Calculated properties

Crystal  Space group  Method  Energy of mixing ΔE_mix (reference states: MnB and FeB, both in space group I41/amd) [meV/atom]
MnFeB2  I41md  MACE-MPA-0 (machine-learned potential)  6.944